Calculated properties

* trigonal Cd₇MgSSe₇ in P3m1, biaxially strained by -1.5% in the (0001) plane: DFT-HSE06 computed band gap 1.65 eV